First-principles data

Within LAK on r2SCAN geometries, an O vacancy holding one H (charge 0; as H on metal; the missing O was bonded to 2 Ga and 1 Zn; nearest metals Zn at 1.8 Å, Ga at 1.9 Å, Ga at 1.9 Å, Zn at 3.2 Å and In at 3.3 Å) in amorphous InGaZnO4 (remark: not checked against measurements; a learned potential made the glass; it may ionize in a larger cell; this form is never the stable one in HSE06) is found to have a standard deviation of the full EPR spectrum due to In, Ga and H hyperfine splittings of 138.0 mT, an rms width of the whole ESR spectrum from In, Ga and H hyperfine coupling with the dominant nucleus omitted of 22.8 mT and a normalized participation ratio of the spin density (~170-atom cell) of 0.026.
P21/c Hf₀.₅Zr₀.₅O₂ (-3% biaxial strain relative to the polar phase's (101) plane, lowest-energy orientation for this phase, one Hf₁₆Zr₁₆O₆₄ SQS cell) was studied in GGA-PBEsol (remark: not checked against measurements; the monoclinic phase is strongly distorted), where its smallest pseudocubic lattice constant equals 4.883 angstrom, its intermediate edge length of the pseudocubic cell equals 5.210 angstrom and its longest pseudocubic axis equals 5.466 angstrom.
Within r²SCAN, interstitial Ru in macedonite (PbTiO₃) (remark: this charge state isn't settled) is found to have a shortest Ru–O bond length, q = +3 of 1.92 angstrom and a shortest Ru–O bond length, q = +2 of 2.08 angstrom.
Within PBE0-D3(BJ)//ωB97X-D3(BJ), the gas-phase dissociative ionization e⁻ + InEt2(hmds) → InEt(hmds) + C2H5⁺ + 2 e⁻ (hmds: bis(trimethylsilyl)amido) (remark: not checked against measurements) is found to have a minimum energy thermochemically required for the reaction at 0 K of 10.51 eV.
A substitutional Pt impurity paired with a substitutional Ga impurity in Si (total spin moment of 0 μB in the +1 charge state and 1 μB in the 0 charge state) was studied in HSE (remark: such values missed their lab check), where its Franck–Condon relaxation energy in charge state +1 after a vertical transition from charge state 0 equals 0.14 eV, its Huang–Rhys factor in charge state +1, starting from the geometry of charge state 0 equals 11, its effective vibrational quantum ħΩ at charge +1 along the generalized coordinate Q between charge states +1 and 0 equals 13 meV, its Franck–Condon relaxation energy in charge state 0 after a vertical transition from charge state +1 equals 0.14 eV, its Huang–Rhys factor in charge state 0, starting from the geometry of charge state +1 equals 11 and its effective vibrational quantum ħΩ at charge 0 along the generalized coordinate Q between charge states +1 and 0 equals 13 meV.
The O atom (of those within 4 Å) whose 1s level changes most at an O vacancy (charge 0) in amorphous In-Zn oxide (In:Zn = 1:3) was studied in r2SCAN ΔSCF (remark: not checked against measurements; a learned potential made the glass; most sites may ionize in a larger cell; some sites aren't minima in HSE06; some sites include a lasting rearrangement of the glass), where its mean O 1s core-level binding-energy shift over 16 sites (relative to the O mean in the defect-free film) equals -0.12 eV, its O 1s BE shift vs. the defect-free film's O mean (lowest of 16 sites) equals -0.82 eV, its O 1s binding energy minus its mean over O atoms in the defect-free film, highest of 16 sites equals 0.50 eV, its site-to-site variation (1σ) in the O 1s core-level shift across 16 sites equals 0.32 eV, its O 1s core-level binding energy shift relative to the O average in the defect-free film, averaged over the 3 sites bonded to 3 In and 1 Zn equals -0.36 eV and its O 1s core-level binding energy shift relative to the O average in the defect-free film, averaged over the 8 sites bonded to 1 In and 3 Zn equals -0.03 eV.
the gas-phase reaction Mo(CH2CHCH2)Cp(CO)2 → MoCp(CO)2 + CH2CHCH2 was studied in r2SCAN-D4//PBE0-D3(BJ) (remark: not checked against measurements; a ground state's spin is unsure), where its enthalpy change for the reaction at 298 K equals 314.5 kJ mol⁻¹.
Within r2SCAN on r2SCAN+rVV10 geometries, a surface Co atom (bonded to 7 Si, and to Si of the adsorbate; 0.6 Å below the adsorbate-free surface's top heavy atom) beside intact adsorbed SiH2 on bare CoSi2(111), ending in a Si-Co-Si trilayer (coverage 0.91 per nm²) is found to have a ground-state QTAIM charge of Co of -1.16 e and a Bader atomic charge q(Co) in the core-hole final state, hole charge counted of -0.83 e.